First-principles data

Compound; Space group; System; Functional; Remark; Result; experimental value
orthorhombic Mg₃Au₂Cu; Cmmm, No. 65; lattice fixed to that of Mg₃Ir₂Cu; PBEsol; without LO-TO splitting; highest-frequency Γ mode without LO–TO splitting 349 cm⁻¹; -
YLu3Zr2P6; Amm2; -; LDA (VWN); -; computed Eg 0.00 eV; -
cubic CsRbO; F-43m, No. 216; -; r2SCAN; -; hole eff. mass (directional harmonic avg.) 2.682 m0; -
rhombohedral magnesium zirconium trioxide; R-3c, No. 167; -; PBEsol; -; computed Eg 4.03 eV; -
cubic ferrosoferric oxide; Fd-3m, No. 227; pressure: 5 GPa; r2SCAN; -; "density of states within about 0.4 eV of the Fermi energy 0.455 states/eV per atom; spin polarization near EF -99.73 %; largest single-site spin moment (m_max) 3.953 μ_B"; Fe3O4 (Fd-3m) at ambient pressure: ordered moment = 3.82 μB (for Fe, A site, polarized neutron diffraction)
Rb2O; P63/mmc; -; SCAN+rVV10; doubtful: it relaxed to a cell whose proportions differ from the given one's by over 8%; enthalpy of formation -1.08 eV per atom; Rb2O (Fm-3m): formation enthalpy = -82.9 kcal/mol, or -1.2 eV/atom (298 K)
B1 titanium(IV) carbide; -; under uniaxial strain of +0.5% in the [110] direction; HSE06; -; "density of states within about 0.2 eV of the Fermi energy 0.096 states/eV per atom; strain energy per atom 0.355 meV/atom; σ (uniaxial, tension positive) 2.390 GPa"; -
orthorhombic Mg₂Cu₃In; Cmmm, No. 65; -; BEEF-vdW; -; atomic volume 16.5 Å3/atom; -